Computed values

* Hf2PtH2 [I4/mmm]: SevenNet-0 (machine-learned potential) formation energy -0.71 eV/atom
* Ti4ZnCoN2 [Amm2], (010)-plane biaxial strain: +1.2%: PET-OMat-S (machine-learned potential) volume 12.4 Å³/atom
* CaAlLaAg [P4mm]: r²SCAN+SOC (remark: doubtful) density of states within about 0.2 eV of the Fermi level 0.612 states/eV per atom, mean Fermi velocity 2.901 10⁵ m/s
* RbLi2BiCl6 [R-3]: r2SCAN lattice constant a 6.635 Å, lattice constant c 23.73 Å, density 2.869 g/cm³, mean distance to the nearest neighbour 2.642 Å, mean distance from Cl to its 3 nearest neighbours 2.648 Å
* Ag4Al4S5O3 [P1]: PBEsol hole mass (harmonic mean over directions) 1.179 m_e, shear modulus (Hill average) 17.67 GPa, Young's modulus (Hill average) 48.42 GPa, highest zone-centre vibration of the computed cell 834.6 cm⁻¹, energy of mixing from AgAlO2 and AgAlS2 in the Pna21 structure 22.67 meV/atom, Poisson's ratio (Hill average) 0.370
* Tl3InP2As2 [C2]: HSE12s+SOC theoretical band gap 0.00 eV
* LaIr2Al2 [I4/mmm], at the lattice parameters of LaIr2Ga2: PBEsol resistivity times mean free path, ρλ (along c) 8.173 10⁻¹⁶ Ω m²
* K2Na2ThS4 [C2/m]: HSE06 (remark: doubtful) electron effective mass 0.93 m_e
* MoNi2Ga [P4/mmm]: PBEsol (remark: without LO-TO splitting) highest zone-center phonon 252 cm-1
* Hf2Sn3S10 [P-3m1]: optPBE-vdW volume 23.8 Å³/atom
* CaIr2SiP [I4mm]: LDA volume 15.6 Å³/atom
* Na2CuSnCl6 [R3]: optB88-vdW (remark: doubtful: it includes the strain energy of another functional's geometry) formation energy -1.39 eV/atom
* CaHOBr [P63mc]: DD-PBE0 theoretical band gap 7.09 eV
* CsRbK2CuAs2 [R3m]: BLYP density of states within about 0.2 eV of the Fermi level 0.677 states/eV per atom, spin polarisation near the Fermi level -34.30 %, largest spin moment on one atom 0.168 μB
* MgAgCu2 [I4/mmm]: SG4 volume 14.3 Å³/atom
* Mg3Ge2ZnO6 [Pm], at the lattice parameters of Mg3Sn2ZnO6: HSE06+BSE binding energy of the lowest direct exciton 0.604 eV, energy of the lowest bright exciton 3.006 eV, refractive index at 589 nm with excitons 2.355
* TaAgGe2 [P4/nmm]: r2SCAN density 10.77 g/cm³, mean distance to the nearest neighbour 2.698 Å, lattice constant a 3.743 Å, lattice constant c 9.558 Å, mean distance from the Ag site to its 8 nearest neighbours 2.701 Å
* NbW2Mo9 [Immm], (010)-plane biaxial strain: +0.75%: PET-OMat-S (machine-learned potential) lowest optical phonon at the zone centre (negative if imaginary) 129.0 cm⁻¹
* MgCd2Zn2S5 [Imm2], -0.5% biaxial strain in the (001) plane: PET-OMat-S (machine-learned potential) lowest optical phonon at the zone centre (negative if imaginary) 43.38 cm⁻¹
* Ba2AgCuBi2 [P-6m2]: PBEsol bulk modulus 42 GPa
* YAuO2 [R-3m]: DD-RSH-CAM theoretical band gap 4.42 eV
* PdCo8 [I4/mmm]: PBEsol density of states within about 0.2 eV of the Fermi level 1.033 states/eV per atom, spin polarisation near the Fermi level -70.67 %, shear modulus (Hill average) 110.5 GPa, Young's modulus (Hill average) 286.0 GPa, elastic constant C11 406.3 GPa, elastic constant C12 102.3 GPa
* CdRhNiSn [F-43m]: rSCAN (remark: doubtful: it includes the strain energy of another functional's geometry) formation energy -0.17 eV/atom
* MgLa3N [Pm-3m], at the lattice parameters of MgY3N: r2SCAN density of states within about 0.2 eV of the Fermi level 0.715 states/eV per atom